First-principles data

BaPt2Sn2 (space group P4/nmm) | r²SCAN | barium electric field gradient (V<sub>zz</sub>): 1.80 ×10²¹ V/m² | asymmetry parameter of the electric field gradient at Ba: 0.00 | absolute value of eQV_zz/h at the barium nucleus: 10.3 MHz | highest zero-field quadrupole resonance frequency of the Ba nuclei: 5.13 MHz